{"compound": "Sc2AgSn3", "space_group": "C2/c", "method": "r2SCAN", "resistivity–mean free path product along the worst axis [×10⁻¹⁶ Ω m²]": 30.2}
{"compound": "Ho₅Tl₃", "space_group": "I4/mcm, tetragonal", "method": "r2SCAN", "resistivity–mean free path product along the worst axis [×10⁻¹⁶ Ω m²]": 82.2}
{"compound": "MgFe₂Rh₃", "space_group": "P4/mmm, tetragonal", "method": "r2SCAN", "resistivity–mean free path product along the worst axis [×10⁻¹⁶ Ω m²]": 38.4, "current spin polarisation P [%]": 70}
{"compound": "Nb₂FeAl₃", "space_group": "P6₃/mmc, hexagonal", "method": "r2SCAN", "resistivity–mean free path product along the worst axis [×10⁻¹⁶ Ω m²]": 29.6}
{"compound": "Sc4Pt3Cu", "space_group": "R-3m", "method": "r2SCAN", "resistivity–mean free path product along the worst axis [×10⁻¹⁶ Ω m²]": 12.7}
{"compound": "NaTcRhP₂", "space_group": "I-4m2, tetragonal", "method": "r2SCAN", "resistivity–mean free path product along the worst axis [×10⁻¹⁶ Ω m²]": 16.6}
{"compound": "V5CrMn4", "space_group": "P4/mmm", "method": "r2SCAN", "resistivity–mean free path product along the worst axis [×10⁻¹⁶ Ω m²]": 22.7, "current spin polarisation P [%]": -13}
{"compound": "Hf2Te3Se", "space_group": "P-3m1", "method": "r²SCAN+rVV10", "resistivity–mean free path product along the worst axis [×10⁻¹⁶ Ω m²]": 850}
{"compound": "La2CuZn3", "space_group": "Fmmm", "method": "r2SCAN", "resistivity–mean free path product along the worst axis [×10⁻¹⁶ Ω m²]": 15.6}
{"compound": "Sc8O2N", "space_group": "P-3m1", "method": "r2SCAN", "resistivity–mean free path product along the worst axis [×10⁻¹⁶ Ω m²]": 101}
{"compound": "Ni2Pt3Ge", "space_group": "Cmmm", "method": "r2SCAN", "resistivity–mean free path product along the worst axis [×10⁻¹⁶ Ω m²]": 19.7}
{"compound": "MgCo₂Al", "space_group": "P4/mmm, tetragonal", "method": "r2SCAN", "resistivity–mean free path product along the worst axis [×10⁻¹⁶ Ω m²]": 19.5}
{"compound": "Sc₅AlSb₂", "space_group": "I4/mcm, tetragonal", "method": "r2SCAN", "resistivity–mean free path product along the worst axis [×10⁻¹⁶ Ω m²]": 52.4, "current spin polarisation P [%]": 7}
{"compound": "Ta2Te", "space_group": "P4/nmm", "method": "r²SCAN+rVV10", "resistivity–mean free path product along the worst axis [×10⁻¹⁶ Ω m²]": 37.5}
{"compound": "SrLa3Cu2O8", "space_group": "Amm2", "method": "r2SCAN", "resistivity–mean free path product along the worst axis [×10⁻¹⁶ Ω m²]": 825, "current spin polarisation P [%]": -100}
{"compound": "HgCd₅O₆", "space_group": "C2/m, monoclinic", "method": "r2SCAN", "resistivity–mean free path product along the worst axis [×10⁻¹⁶ Ω m²]": 467}